monoclinic B2AlN3 (#8) | DFT (PBEsol) | density: 3.399 g cm⁻³ | mean nearest-neighbor separation: 1.610 Å | unit cell dimension a: 10.16 Å | unit cell dimension b: 2.733 Å | cell length c: 6.629 Å | β angle of the conventional unit cell: 105.7 deg
orthorhombic Ca4Ni6WO16 (#42) | PBE+U | formation energy per atom: -1.74 eV atom⁻¹
hexagonal Ba2Sn2Se3Te3 (#187), at p = 2 GPa | LAK (remark: doubtful) | electronic DOS in a window of about ±0.2 eV centered on the Fermi energy: 0.329 states/eV per atom
trigonal NbPt2Se6 (#164) | GFN1-xTB (tight binding) | electronic DOS in a window of about ±0.2 eV centered on the Fermi energy: 0.998 states/eV per atom
MgZnSc4O8 (F-43m), -2.4% uniaxial strain along [001] | rev-vdW-DF2 | computed energy band gap: 3.51 eV
trigonal NbMoN2 (#164), biaxial ε∥ = +2%, (10-10) plane | PET-MAD-S 1.6 (machine-learned potential) | strain energy: 15.24 meV/atom | half-trace of the in-plane stress tensor (compression negative): 11.86 GPa
orthorhombic InGa2PAs2 (#44), biaxial ε∥ = -3%, (001) plane | DFT (LDA) | direction-averaged hole mass mh (harmonic mean): 0.075 mₑ | strain energy: 15.23 meV/atom | half-trace of the in-plane stress tensor (compression negative): -3.629 GPa
tetragonal GeSi7 (#121) | DFT (PBEsol) | arithmetic mean of the Voigt and Reuss shear moduli: 60.63 GPa | aggregate Young's modulus Y (VRH): 148.8 GPa | elastic stiffness coefficient c11: 152.1 GPa | elastic stiffness coefficient c12: 60.11 GPa | elastic stiffness coefficient c13: 60.11 GPa
hexagonal W3HfS8 (#187), biaxial ε∥ = -2%, (0001) plane | GFN1-xTB (tight binding) | computed minimum vertical band gap: 0.502 eV
MgZnO2 (P3m1), -0.8% uniaxial strain along [0001] | DFT (PBE) | strain energy: 0.323 meV/atom | tension-positive uniaxial stress: -0.904 GPa
post-perovskite sodium magnesium fluoride | DFT (LDA) | energy per atom referenced to the Pnma structure: 19.57 meV/atom
Bi2Se3 (Pnma), -4.5% biaxial strain in the (010) plane | DFT (LDA) (remark: doubtful) | direction-averaged hole mass mh (harmonic mean): 0.374 mₑ [lab value: unstrained Bi2Se3 (R-3m): hole mass = 0.12 m_e]
YScInN3 (P3m1), -3% biaxial strain in the (0001) plane | PW91 | computed energy band gap: 0.90 eV
Zn3InAlO6 (R3m) | DFT (PBEsol) | computed minimum vertical band gap: 1.290 eV
orthorhombic Pb3Si5 (#25), +1% [100] uniaxial strain | DFT (PBE) | electronic DOS in a window of about ±0.2 eV centered on the Fermi energy: 0.221 states/eV per atom
orthorhombic VSnS4 (#65), at p = 0.5 GPa | MS2 | electronic DOS in a window of about ±0.2 eV centered on the Fermi energy: 0.251 states/eV per atom | electron spin polarization in an energy window around EF: 65.79 % | maximum spin magnetic moment on a single atom: 1.295 μB
orthorhombic chromium arsenate (CrAsO4) (#63) | DFT (LDA) (remark: not the ground state) | volume per atom: 10.6 Å^3/atom
monoclinic GaSb3Se2Te4 (#6) | PET-OMat-S+D3(BJ) (machine-learned potential) (remark: without LO-TO splitting) | highest phonon wavenumber at q = 0 (without LO–TO splitting): 182 cm⁻¹
orthorhombic InBeN (#64) | DFT (r2SCAN) | volume per atom: 13.4 Å^3/atom
CdHgSSe (P3m1), +0.75% uniaxial strain along [11-20] | DFT (PBE) (remark: without LO-TO splitting) | highest phonon wavenumber at q = 0 (without LO–TO splitting): 231 cm⁻¹
HfTi2NiSi4 (Pm) | PET-OMat-S (machine-learned potential) | volume per atom: 15.4 Å^3/atom
cubic FeIrPd2 (#225) | MACE-MPA-0 (machine-learned potential) (remark: without LO-TO splitting) | highest phonon wavenumber at q = 0 (without LO–TO splitting): 156 cm⁻¹
monoclinic PtPd2NiSi4 (#6), at p = 6 GPa | DFT (PBE) | volume per atom: 14.1 Å^3/atom
tetragonal CaMnFeP2 (#119), biaxial ε∥ = +1%, (001) plane | WC | electronic DOS in a window of about ±0.2 eV centered on the Fermi energy: 0.850 states/eV per atom | strain energy: 2.625 meV/atom | half-trace of the in-plane stress tensor (compression negative): 2.935 GPa